When a (001) slab of Fe2NiSe4 (C2/m, monoclinic) (t_film = 10.4 Å) is calculated with DFT-r2SCAN (remark: doubtful), the specific surface energy is 0.80 J/m².
When a (10-10) slab of Sn3NiRh2La3 (P-62m, hexagonal) (t_film = 6.5 Å) is calculated with DFT-HSE06 (remark: doubtful: it includes the strain energy of another functional's geometry), the specific surface energy is 1.09 J/m².